Calculated properties

r2SCAN on HSE06 geometries run on zinc-blende GaAs [F-43m], Na on Ga's site, charge -1, spin 1/2, about C3v symmetry, nucleus: Na with 4 As at 2.65 to 2.68 Å, part of the defect, 2.68 Å from the atom with the most spin finished: ²³Na nuclear quadrupole coupling constant = 0.94 MHz, net spin within the atom's Voronoi cell = 0.063 electrons